First-principles data

[r2SCAN] Hg3S2Se (C2/c): mean bond length between the Hg site and its 6 nearest neighbours = 3.071 angstrom
[r2SCAN] ordered Mg0.75Hg0.25O (C2/m): mean bond length between the Hg site and its 6 nearest neighbours = 2.363 angstrom
[HSE06] HgBi2F8 (C2/m): mean bond length between the Hg site and its 6 nearest neighbours = 2.296 angstrom